Calculated properties

MgMnAu2 in Fm-3m was studied in DFT (PBEsol), where its softest optical mode frequency at q = 0 (negative if unstable) equals 76.96 cm^-1.
A Sc atom occupying a Hf lattice site in HfTaB4 in P6/mmm (1 out of 4) was studied in r2SCAN meta-GGA, where its mean density of states in a window of roughly ±0.4 eV centred on E_F equals 0.198 states/eV per atom.
A (100) film of RuZn3 (about 7 Å thick, with Cd for the outermost Zn) was studied in HSE06 hybrid DFT, where its mean density of states in a window of roughly ±0.2 eV centred on E_F equals 0.207 states/eV per atom, its spin polarisation near the Fermi level equals 2.05 % and its maximum spin magnetic moment on a single atom equals 1.000 μB.
Within HISS, Cd4AsSe2I in I-42m is found to have a m_e* of 0.12 m_0.
MgAg2SiS4 in Fmm2 was studied in mBJ, where its 50th-percentile optical transition energy equals 7.598 eV.
A Re atom occupying a vanadium lattice site in A15 V3Sn (1 out of 24) was studied in r2SCAN meta-GGA, where its lattice parameter a equals 4.934 Å, its doped-site bond distance d_avg, averaged over the 14 nearest neighbours equals 2.864 Å and its relative change in volume per atom equals -0.056 %.
Within r2SCAN meta-GGA, the (11-20) surface of SrRu2O6 in P-31m (7.9 Å film) is found to have an electron work function of 5.29 eV.
Within EAM (force field), Zr2PdAl2 in P4/mbm is found to have an average volume per atom of 19.4 Å^3/atom.